Calculated properties

Calculations on substitutional boron on the gallium site complexed with substitutional boron on the gallium site in GaN (charge +1, C1 symmetry, local vibrational mode: the 6th highest of 13 found about its light atoms) with r2SCAN (remark: further local modes may be missing; may lie within the host's longitudinal optical band) yield a share of the mode's kinetic energy (on an N 1.60 Å from the defect's B) of 0.02 and an angle of the motion from the c axis (for the defect's B with the shorter distance to its nearest N) of 73 degrees.
Calculations on substitutional carbon on the sulfur site complexed with substitutional carbon on the sulfur site in 2H-WS2 (2H polytype, at the measured lattice, charge -2, D3h symmetry, local vibrational mode: the 4th highest of 5, shared by the defect's C and C) with r2SCAN yield a share of the mode's kinetic energy (on the other of the defect's two C) of 0.40, a share of the mode's kinetic energy (on one of the defect's two C) of 0.40, a share of the mode's kinetic energy (on a W 2.03 Å from the defect's C, the highest in share of 3 such) of 0.03, a share of the mode's kinetic energy (on a W 2.03 Å from the defect's C, the 2nd highest in share of 3 such) of 0.03, a share of the mode's kinetic energy (on a W 2.03 Å from the defect's C, the 3rd highest in share of 3 such) of 0.03 and an angle of the motion from the c axis (for the other of the defect's two C) of 0 degrees.
With r2SCAN, we obtain for a substitutional germanium impurity complexed with a substitutional nitrogen impurity in cubic diamond (C) (charge -1, Cs symmetry, local vibrational mode: the only one) a share of the mode's kinetic energy (on the defect's N) of 0.50, a share of the mode's kinetic energy (on a C 1.37 Å from the defect's N) of 0.24, a share of the mode's kinetic energy (on a C 1.38 Å from the defect's N) of 0.22 and an angle of the motion from a ⟨110⟩ direction (for the defect's N) of 2 degrees.
With r2SCAN, we obtain for P on In's site next to P on In's site in zinc-blende InP (space group F-43m) (charge -2, C1 symmetry, local vibrational mode: the 4th highest of 10 found about its light atoms) (remark: further local modes may be missing) a share of the mode's kinetic energy (on a P 2.22 Å from the defect's P) of 0.34, a share of the mode's kinetic energy (on a P 2.17 Å from the defect's P) of 0.20, a share of the mode's kinetic energy (on the other of the defect's two P) of 0.15, a share of the mode's kinetic energy (on one of the defect's two P) of 0.15, a share of the mode's kinetic energy (on a P 2.25 Å from the defect's P) of 0.11 and a share of the mode's kinetic energy (on a P 2.23 Å from the defect's P) of 0.02.
With r2SCAN, we obtain for substitutional sodium on the zinc site complexed with substitutional silicon on the zinc site in ZnO (charge +1, C1 symmetry, local vibrational mode: the highest of 4, mainly a stretch of O-Si) a share of the mode's kinetic energy (on an O 1.63 Å from the defect's Si) of 0.54, a share of the mode's kinetic energy (on the defect's Si) of 0.42 and an angle of the motion from the c axis (for the defect's Si) of 69 degrees.
With r2SCAN, we obtain for substitutional boron on the silicon site complexed with substitutional beryllium on the silicon site in 4H-SiC (space group P63mc, no. 186) (4H polytype, charge -1, C1 symmetry, local vibrational mode: the 2nd highest of 3, mostly of atoms other than the defect's B and Be, in a phonon gap) a share of the mode's kinetic energy (on a C 1.71 Å from the defect's B) of 0.29, a share of the mode's kinetic energy (on a C 1.72 Å from the defect's B) of 0.17, a share of the mode's kinetic energy (on a C 1.98 Å from the defect's B) of 0.14, a share of the mode's kinetic energy (on a C 1.60 Å from the defect's B) of 0.02 and a share of the mode's kinetic energy (on the defect's B) of 0.02.
With r2SCAN, we obtain for interstitial oxygen complexed with interstitial oxygen in monoclinic ZrO2 (charge -2, C1 symmetry, local vibrational mode: the only one, mainly a stretch of O-O) a share of the mode's kinetic energy (on the other of the defect's two O) of 0.50 and a share of the mode's kinetic energy (on one of the defect's two O) of 0.48.
With r2SCAN, we obtain for substitutional nitrogen on the oxygen site complexed with substitutional silicon on the yttrium site in cubic Y2O3 (space group Ia-3, no. 206) (charge -2, C1 symmetry, local vibrational mode: the 3rd highest of 3, mainly a stretch of O-Si) a share of the mode's kinetic energy (on an O 1.75 Å from the defect's Si) of 0.39, a share of the mode's kinetic energy (on the defect's Si) of 0.19, a share of the mode's kinetic energy (on a nearby O) of 0.10, a share of the mode's kinetic energy (on the defect's N) of 0.03 and a share of the mode's kinetic energy (on an O 1.73 Å from the defect's Si) of 0.02.
With r2SCAN, we obtain for substitutional aluminum on the lanthanum site complexed with substitutional nitrogen on the oxygen site in hexagonal La2O3 (charge +4, at a 4-fold site of O, C1 symmetry, local vibrational mode: the highest of 6) a share of the mode's kinetic energy (on the defect's N) of 0.64, a share of the mode's kinetic energy (on an O 1.34 Å from the defect's N) of 0.24, a share of the mode's kinetic energy (on an O 1.37 Å from the defect's N) of 0.10 and an angle of the motion from the c axis (for the defect's N) of 80 degrees.
With r2SCAN, we obtain for substitutional carbon on the sulfur site complexed with substitutional rhenium on the molybdenum site in 2H-MoS2 (space group P63/mmc, no. 194) (2H polytype, at the measured lattice, charge +1, Cs symmetry, local vibrational mode: the 3rd highest of 3) a share of the mode's kinetic energy (on the defect's C) of 0.86, a share of the mode's kinetic energy (on a Mo 2.02 Å from the defect's C, the higher in share of 2 such) of 0.06, a share of the mode's kinetic energy (on a Mo 2.02 Å from the defect's C, the lower in share of 2 such) of 0.04 and an angle of the motion from the c axis (for the defect's C) of 21 degrees.
Calculations on substitutional lithium on the aluminum site complexed with an interstitial hydrogen atom in AlN (charge -1, C3v symmetry, local vibrational mode: the highest of 2, mainly a stretch of N-H) with r2SCAN yield a share of the mode's kinetic energy (on the defect's H) of 0.94, a share of the mode's kinetic energy (on an N 1.01 Å from the defect's H) of 0.06 and an angle of the motion from the c axis (for the defect's H) of 0 degrees.
Calculations on Y on Ca's site next to interstitial H in CaF2 (space group Fm-3m) (charge 0, C4v symmetry, local vibrational mode: the 3rd highest of 3, mostly of atoms other than the defect's H) with r2SCAN (remark: may lie within the host's longitudinal optical band) yield a share of the mode's kinetic energy (on an F 2.62 Å from the defect's H, the lower in share of 2 such) of 0.03.
With r2SCAN, we obtain for an interstitial hydrogen atom in zincblende ZnS (space group F-43m, no. 216) (charge -1, C2v symmetry, local vibrational mode: the 2nd highest of 3) a share of the mode's kinetic energy (on the defect's H) of 0.98 and an angle of the motion from a ⟨100⟩ direction (for the defect's H) of 0 degrees.
With r2SCAN, we obtain for C on As's site next to Sn on In's site in CuAu-I ordered InGaAs2 (space group P-4m2) (In and Ga in alternate (001) planes (the real alloy is mostly random), charge 0, Cs symmetry, local vibrational mode: the 2nd highest of 3) a share of the mode's kinetic energy (on the defect's C) of 0.94, a share of the mode's kinetic energy (on a Ga 2.09 Å from the defect's C, the higher in share of 2 such) of 0.03, a share of the mode's kinetic energy (on a Ga 2.09 Å from the defect's C, the lower in share of 2 such) of 0.03 and an angle of the motion from the c axis (for the defect's C) of 88 degrees.
Calculations on substitutional carbon on the arsenic site complexed with substitutional tin on the gallium site in GaAs (charge 0, C3v symmetry, local vibrational mode: the 2nd highest of 2, mainly a stretch of Sn-C) with r2SCAN yield a share of the mode's kinetic energy (on the defect's C) of 0.95, a share of the mode's kinetic energy (on a Sn 2.22 Å from the defect's C) of 0.03 and an angle of the motion from a ⟨111⟩ direction (for the defect's C) of 1 degrees.
With r2SCAN, we obtain for substitutional lithium on the gallium site complexed with substitutional silicon on the gallium site in monoclinic Ga2O3 (charge 0, at a 4-fold site of Ga, C1 symmetry, local vibrational mode: the 3rd highest of 3, mainly a stretch of O-Si) (remark: may lie within the host's longitudinal optical band) a share of the mode's kinetic energy (on an O 1.67 Å from the defect's Si) of 0.62, a share of the mode's kinetic energy (on the defect's Si) of 0.25 and a share of the mode's kinetic energy (on an O 1.60 Å from the defect's Si) of 0.03.
Calculations on substitutional nitrogen on the oxygen site in cubic In2O3 (charge +3, C1 symmetry, local vibrational mode: the only one, mainly a stretch of O-N) with r2SCAN yield a share of the mode's kinetic energy (on the defect's N) of 0.53, a share of the mode's kinetic energy (on an O 1.27 Å from the defect's N) of 0.47 and an angle of the motion from a ⟨110⟩ direction (for the defect's N) of 3 degrees.
With r2SCAN, we obtain for N on Se's site next to N on Se's site in 2H-WSe2 (space group P63/mmc) (2H polytype, at the measured lattice, charge 0, Cs symmetry, local vibrational mode: the 8th highest of 8, mostly of atoms other than the defect's N and N, in a phonon gap) a share of the mode's kinetic energy (on a W 2.00 Å from the defect's N, the higher in share of 2 such) of 0.16, a share of the mode's kinetic energy (on a W 2.02 Å from the defect's N, the highest in share of 3 such) of 0.13, a share of the mode's kinetic energy (on a W 2.02 Å from the defect's N, the 2nd highest in share of 3 such) of 0.13, a share of the mode's kinetic energy (on a W 2.02 Å from the defect's N, the 3rd highest in share of 3 such) of 0.08, a share of the mode's kinetic energy (on a W 2.00 Å from the defect's N, the lower in share of 2 such) of 0.07 and a share of the mode's kinetic energy (on a nearby Se, the highest in share of 3 such) of 0.06.
With r2SCAN, we obtain for O on As's site next to interstitial H in zinc-blende AlAs (space group F-43m) (charge +2, Cs symmetry, local vibrational mode: the 7th highest of 7, in a phonon gap) a share of the mode's kinetic energy (on a nearby As, the 4th highest in share of 4 such) of 0.04.
With r2SCAN, we obtain for antisite gallium on the antimony sublattice complexed with an interstitial hydrogen atom in GaSb (charge -1, Cs but nearly C3v symmetry, local vibrational mode: the 3rd highest of 5, a bend or wag of H across its bonds to Ga and Ga) (remark: less sure, as it changed much with one k-point) a share of the mode's kinetic energy (on the defect's H) of 0.63, a share of the mode's kinetic energy (on a Ga 1.70 Å from the defect's H) of 0.14, a share of the mode's kinetic energy (on a nearby Ga, the higher in share of 2 such) of 0.07, a share of the mode's kinetic energy (on a nearby Ga, the lower in share of 2 such) of 0.07 and an angle of the motion from a ⟨110⟩ direction (for the defect's H) of 2 degrees.
Calculations on substitutional nitrogen on the oxygen site complexed with substitutional nitrogen on the oxygen site in bixbyite Sc2O3 (charge +2, C2 symmetry, local vibrational mode: the only one, mainly a stretch of N-N) with r2SCAN yield a share of the mode's kinetic energy (on one of the defect's two N) of 0.50, a share of the mode's kinetic energy (on the other of the defect's two N) of 0.50 and an angle of the motion from a ⟨110⟩ direction (for the other of the defect's two N) of 4 degrees.
With r2SCAN, we obtain for B on Mg's site next to N on O's site in MgO (space group Fm-3m) (charge 0, Cs symmetry, local vibrational mode: the 2nd highest of 4) a share of the mode's kinetic energy (on the defect's B) of 0.72, a share of the mode's kinetic energy (on an O 1.47 Å from the defect's B, the higher in share of 2 such) of 0.08, a share of the mode's kinetic energy (on an O 1.47 Å from the defect's B, the lower in share of 2 such) of 0.07, a share of the mode's kinetic energy (on the defect's N) of 0.04 and an angle of the motion from a ⟨110⟩ direction (for the defect's B) of 0 degrees.
Calculations on substitutional silicon on the germanium site complexed with an interstitial hydrogen atom in rutile GeO2 (charge +1, Cs symmetry, local vibrational mode: the 3rd highest of 4, a bend or wag of H across its bond to O) with r2SCAN yield a share of the mode's kinetic energy (on the defect's H) of 0.85, a share of the mode's kinetic energy (on an O 0.99 Å from the defect's H) of 0.08 and an angle of the motion from the c axis (for the defect's H) of 0 degrees.
Calculations on a boron vacancy complexed with an interstitial hydrogen atom in zincblende BN (charge -2, C3v symmetry, local vibrational mode: the only one, mainly a stretch of N-H) with r2SCAN yield a share of the mode's kinetic energy (on the defect's H) of 0.93, a share of the mode's kinetic energy (on an N 1.05 Å from the defect's H) of 0.07 and an angle of the motion from a ⟨111⟩ direction (for the defect's H) of 0 degrees.
Calculations on Ti on Hf's site next to interstitial O in HfO2 (space group Pca21) (charge +2, at a 3-fold site of O, C1 symmetry, local vibrational mode: the 2nd highest of 2, mainly a stretch of O-O) with r2SCAN yield a share of the mode's kinetic energy (on the defect's O with the longer distance to its nearest O) of 0.49 and a share of the mode's kinetic energy (on an O 1.48 Å from the defect's O) of 0.48.
With r2SCAN, we obtain for substitutional aluminum on the titanium site complexed with an interstitial hydrogen atom in tetragonal SrTiO3 (charge 0, C1 but nearly Cs symmetry, local vibrational mode: the highest of 3, mainly a stretch of O-H) (remark: the perfect host has unstable modes in r2SCAN) a share of the mode's kinetic energy (on the defect's H) of 0.94, a share of the mode's kinetic energy (on an O 0.97 Å from the defect's H) of 0.06 and an angle of the motion from the c axis (for the defect's H) of 81 degrees.
With r2SCAN, we obtain for substitutional beryllium on the boron site complexed with an interstitial hydrogen atom in cubic BAs (charge 0, Cs symmetry, local vibrational mode: the 2nd highest of 5, mainly a stretch of As-H) a share of the mode's kinetic energy (on the defect's H) of 0.91, a share of the mode's kinetic energy (on the defect's Be) of 0.06, a share of the mode's kinetic energy (on an As 1.65 Å from the defect's H) of 0.02 and an angle of the motion from a ⟨110⟩ direction (for the defect's H) of 16 degrees.
With r2SCAN, we obtain for Al on Ge's site next to C on Ge's site in diamond-cubic Ge (space group Fd-3m) (at the measured lattice, charge -1, C3v symmetry, local vibrational mode: the 3rd highest of 4, 2-fold degenerate) (remark: less sure, as it changed much with one k-point) a share of the mode's kinetic energy (on the defect's Al) of 0.73, a share of the mode's kinetic energy (on a Ge 2.51 Å from the defect's Al, the highest in share of 3 such) of 0.07, a share of the mode's kinetic energy (on a Ge 2.51 Å from the defect's Al, the 2nd highest in share of 3 such) of 0.07 and a share of the mode's kinetic energy (on a Ge 2.51 Å from the defect's Al, the 3rd highest in share of 3 such) of 0.07.
With r2SCAN, we obtain for substitutional carbon on the aluminum site complexed with substitutional germanium on the aluminum site in sapphire (Al2O3) (charge 0, C3 symmetry, local vibrational mode: the only one) a share of the mode's kinetic energy (on the defect's C) of 0.75, a share of the mode's kinetic energy (on an O 1.50 Å from the defect's C) of 0.07, a share of the mode's kinetic energy (on an O 1.51 Å from the defect's C, the higher in share of 2 such) of 0.07, a share of the mode's kinetic energy (on an O 1.51 Å from the defect's C, the lower in share of 2 such) of 0.07 and an angle of the motion from the c axis (for the defect's C) of 1 degrees.